{"compound": "Na2BaPa2O7", "space_group": "I4/mmm", "method": "r2SCAN + spin-orbit coupling", "spin-splitting energy ΔE (VB) [meV]": 0.00, "spin-splitting parameter α of the valence band [eV Å]": 0.00, "CB spin splitting [meV]": 0.00, "conduction-band spin-splitting coefficient α [eV Å]": 0.00}
{"compound": "CsRb2Ca2Br7", "space_group": "I4/mmm", "method": "r2SCAN + spin-orbit coupling", "spin-splitting energy ΔE (VB) [meV]": 0.00, "spin-splitting parameter α of the valence band [eV Å]": 0.00, "CB spin splitting [meV]": 0.00, "conduction-band spin-splitting coefficient α [eV Å]": 0.00}
{"compound": "KRhP4O12", "space_group": "C2/m", "method": "r2SCAN + spin-orbit coupling", "spin-splitting energy ΔE (VB) [meV]": 0.00, "spin-splitting parameter α of the valence band [eV Å]": 0.00, "CB spin splitting [meV]": 0.00, "conduction-band spin-splitting coefficient α [eV Å]": 0.00}
{"compound": "C6H4N2S3", "space_group": "Cc", "method": "r2SCAN + spin-orbit coupling", "spin-splitting energy ΔE (VB) [meV]": 1, "CB spin splitting [meV]": 1}
{"compound": "Sr3PbTe4", "space_group": "P4/mmm", "method": "r2SCAN + spin-orbit coupling", "spin-splitting energy ΔE (VB) [meV]": 0.00, "spin-splitting parameter α of the valence band [eV Å]": 0.00, "CB spin splitting [meV]": 0.00, "conduction-band spin-splitting coefficient α [eV Å]": 0.00}
{"compound": "Hg(BF4)Cl", "space_group": "C2/m", "method": "r2SCAN + spin-orbit coupling", "spin-splitting energy ΔE (VB) [meV]": 0.00, "spin-splitting parameter α of the valence band [eV Å]": 0.00, "CB spin splitting [meV]": 0.00, "conduction-band spin-splitting coefficient α [eV Å]": 0.00}
{"compound": "KZnP", "space_group": "P-6m2", "method": "r2SCAN + spin-orbit coupling", "spin-splitting energy ΔE (VB) [meV]": 0.00, "CB spin splitting [meV]": 0.00}
{"compound": "C5H6N6S4", "space_group": "P-1", "method": "r2SCAN + spin-orbit coupling", "spin-splitting energy ΔE (VB) [meV]": 0.00, "spin-splitting parameter α of the valence band [eV Å]": 0.00, "CB spin splitting [meV]": 0.00, "conduction-band spin-splitting coefficient α [eV Å]": 0.00}
{"compound": "Ca2AuP", "space_group": "R3m", "method": "r2SCAN + spin-orbit coupling", "spin-splitting energy ΔE (VB) [meV]": 0.00, "CB spin splitting [meV]": 180, "conduction-band spin-splitting coefficient α [eV Å]": 0.77}
{"compound": "C13H16N2O4", "space_group": "P-1", "method": "r2SCAN + spin-orbit coupling", "spin-splitting energy ΔE (VB) [meV]": 0.00, "spin-splitting parameter α of the valence band [eV Å]": 0.00, "CB spin splitting [meV]": 0.00, "conduction-band spin-splitting coefficient α [eV Å]": 0.00}
{"compound": "RbTlCa2F6", "space_group": "Fm-3m", "method": "r2SCAN + spin-orbit coupling", "spin-splitting energy ΔE (VB) [meV]": 0.00, "spin-splitting parameter α of the valence band [eV Å]": 0.00, "CB spin splitting [meV]": 0.00, "conduction-band spin-splitting coefficient α [eV Å]": 0.00}
{"compound": "SrSeO4", "space_group": "I4_1/a", "method": "r2SCAN + spin-orbit coupling", "spin-splitting energy ΔE (VB) [meV]": 0.00, "spin-splitting parameter α of the valence band [eV Å]": 0.00, "CB spin splitting [meV]": 0.00, "conduction-band spin-splitting coefficient α [eV Å]": 0.00}
{"compound": "C9H6BrClS", "space_group": "P2_1/c", "method": "r2SCAN + spin-orbit coupling", "spin-splitting energy ΔE (VB) [meV]": 0.00, "spin-splitting parameter α of the valence band [eV Å]": 0.00, "CB spin splitting [meV]": 0.00, "conduction-band spin-splitting coefficient α [eV Å]": 0.00}
{"compound": "MgZnO2", "space_group": "R-3m", "method": "r2SCAN + spin-orbit coupling", "spin-splitting energy ΔE (VB) [meV]": 0.00, "spin-splitting parameter α of the valence band [eV Å]": 0.00, "CB spin splitting [meV]": 0.00, "conduction-band spin-splitting coefficient α [eV Å]": 0.00}
{"compound": "RbNaSeO4", "space_group": "P6_3", "method": "r2SCAN + spin-orbit coupling", "spin-splitting energy ΔE (VB) [meV]": 10, "spin-splitting parameter α of the valence band [eV Å]": 0.09, "CB spin splitting [meV]": 0.00}
{"compound": "Na2Tl2PdO6", "space_group": "C2/m", "method": "r2SCAN + spin-orbit coupling", "spin-splitting energy ΔE (VB) [meV]": 0.00, "spin-splitting parameter α of the valence band [eV Å]": 0.00, "CB spin splitting [meV]": 0.00, "conduction-band spin-splitting coefficient α [eV Å]": 0.00}
{"compound": "NaCdZn2F7", "space_group": "Imma", "method": "r2SCAN + spin-orbit coupling", "spin-splitting energy ΔE (VB) [meV]": 0.00, "spin-splitting parameter α of the valence band [eV Å]": 0.00, "CB spin splitting [meV]": 0.00, "conduction-band spin-splitting coefficient α [eV Å]": 0.00}
{"compound": "In(SeO3)F", "space_group": "P2_1/m", "method": "r2SCAN + spin-orbit coupling", "spin-splitting energy ΔE (VB) [meV]": 0.00, "spin-splitting parameter α of the valence band [eV Å]": 0.00, "CB spin splitting [meV]": 0.00, "conduction-band spin-splitting coefficient α [eV Å]": 0.00}
{"compound": "MgTc2O8", "space_group": "P-3m1", "method": "r2SCAN + spin-orbit coupling", "spin-splitting energy ΔE (VB) [meV]": 0.00, "spin-splitting parameter α of the valence band [eV Å]": 0.00, "CB spin splitting [meV]": 0.00, "conduction-band spin-splitting coefficient α [eV Å]": 0.00}
{"compound": "B3AsO6", "space_group": "C2/c", "method": "r2SCAN + spin-orbit coupling", "spin-splitting energy ΔE (VB) [meV]": 0.00, "spin-splitting parameter α of the valence band [eV Å]": 0.00, "CB spin splitting [meV]": 0.00, "conduction-band spin-splitting coefficient α [eV Å]": 0.00}
{"compound": "C4H8O2S2", "space_group": "P2_1/c", "method": "r2SCAN + spin-orbit coupling", "spin-splitting energy ΔE (VB) [meV]": 0.00, "spin-splitting parameter α of the valence band [eV Å]": 0.00, "CB spin splitting [meV]": 0.00, "conduction-band spin-splitting coefficient α [eV Å]": 0.00}
{"compound": "Na3YI6", "space_group": "C2", "method": "r2SCAN + spin-orbit coupling", "spin-splitting energy ΔE (VB) [meV]": 0.00, "CB spin splitting [meV]": 0.00}
{"compound": "K2B6H6", "space_group": "Fm-3m", "method": "r2SCAN + spin-orbit coupling", "spin-splitting energy ΔE (VB) [meV]": 0.00, "spin-splitting parameter α of the valence band [eV Å]": 0.00, "CB spin splitting [meV]": 0.00, "conduction-band spin-splitting coefficient α [eV Å]": 0.00}
{"compound": "Zn3(HPO4)(SeO3)2·H2O", "space_group": "P-1", "method": "r2SCAN + spin-orbit coupling", "spin-splitting energy ΔE (VB) [meV]": 0.00, "spin-splitting parameter α of the valence band [eV Å]": 0.00, "CB spin splitting [meV]": 0.00, "conduction-band spin-splitting coefficient α [eV Å]": 0.00}